DFT results

## tetragonal Al$_{4}$Ru$_{5}$Ta (space group P4/mmm)
PET-MAD-S 1.6 (machine-learned potential) results
formation energy: -0.72 eV per atom

## wolframite-type TaInO$_{4}$, -0.5% biaxial strain in the (001) plane
HSE06 results
theoretical smallest direct gap: 5.547 eV
energy relative to the unstrained cell: 0.585 meV/atom
mean in-plane stress, positive in tension: -1.566 GPa

## monoclinic GaSc$_{2}$N$_{3}$ (space group C2/c)
GW (G₀W₀@HSE06) results
theoretical smallest direct gap: 2.723 eV

## Sc3Ga2Al2N7 (space group R-3m)
PBEsol results
elastic Debye temperature: 854.0 K

## tetragonal In$_{5}$AuS$_{4}$Se$_{4}$ (space group P-42m)
MS2 results
remark: doubtful: it includes the strain energy of another functional's geometry
formation energy: -0.49 eV per atom

## AcLaTl2SeS3 (space group Pm)
MACE-MPA-0 (machine-learned potential) results
bulk modulus: 31 GPa

## trigonal Hg$_{3}$Mn$_{5}$S$_{8}$ (space group P3m1)
PBEsol results
remark: not the ground state
volume: 22.7 Å³ per atom

## monoclinic CdAu$_{2}$SiSe$_{2}$STe (space group Cm)
HSE06 results
density: 6.673 g/cm³
mean distance to the nearest neighbour: 2.363 Å
lattice constant a: 9.116 Å
lattice constant b: 8.176 Å
lattice constant c: 7.219 Å
β of the conventional cell: 128.0 °

## cubic Rb$_{3}$PSe$_{4}$ (space group I-43m)
LDA results
hole mass (harmonic mean over directions): 1.244 m_e

## Ba2AgO2Br (space group R-3m)
HSE06 results
theoretical smallest direct gap: 4.057 eV

## Fe2In3 (space group P-3m1)
HSE06 results
remark: without LO-TO splitting
highest zone-center phonon: 210 cm⁻¹

## monoclinic Al$_{3}$GaAs$_{2}$PSb (space group Pm)
r2SCAN results
lattice constant a: 7.043 Å
lattice constant b: 4.067 Å
lattice constant c: 7.050 Å
density: 3.953 g/cm³
mean distance to the nearest neighbour: 2.450 Å
β of the conventional cell: 109.5 °

## tetragonal ZnMgTe$_{2}$ (space group P-4m2), +0.5% biaxial strain in the (100) plane
PBEsol results
remark: without LO-TO splitting
highest zone-center phonon: 274 cm⁻¹

## hexagonal InSc$_{2}$N (space group P6$_{3}$/mmc)
PBEsol results
volume: 16.7 Å³ per atom

## tetragonal Ca$_{2}$LiNSe (space group P4/mmm)
PBEsol results
volume: 18.0 Å³ per atom

## cubic Ga$_{4}$Mn (space group Im-3m), +2% biaxial strain in the (001) plane
PBEsol results
magnetic moment: 0.00 μB per atom

## trigonal V$_{3}$Ti$_{3}$C$_{2}$N$_{4}$ (space group P3m1)
PBEsol results
volume: 9.0 Å³ per atom

## monoclinic GaAl$_{3}$La$_{2}$Ca$_{2}$Si$_{4}$ (space group Cm)
r2SCAN+SOC results
density of states within about 0.4 eV of the Fermi level: 0.406 states/eV per atom

## trigonal Al$_{2}$SrH$_{2}$ (space group P-3m1)
PBEsol results
formation energy: -0.33 eV per atom

## Mg2Cd3ZnS6 (space group P-4m2)
HSE06 results
theoretical smallest direct gap: 2.927 eV

## monoclinic Pb$_{5}$Se$_{3}$Te$_{2}$ (space group C2/m)
r2SCAN results
lattice constant a: 14.79 Å
lattice constant b: 4.467 Å
lattice constant c: 10.97 Å
density: 8.042 g/cm³
mean distance to the nearest neighbour: 3.109 Å
β of the conventional cell: 119.5 °

## tetragonal Sr$_{4}$SbAs (space group P4/mmm)
r2SCAN+SOC results
density of states within about 0.2 eV of the Fermi level: 0.468 states/eV per atom

## orthorhombic Al$_{2}$In$_{3}$P$_{4}$Sb (space group Imm2)
r2SCAN results
electron effective mass: 0.16 electron masses

## orthorhombic Ca$_{2}$BaS$_{3}$ (space group Immm)
PBEsol results
transverse speed of sound in a polycrystal: 2.741 km/s
elastic Debye temperature: 304.8 K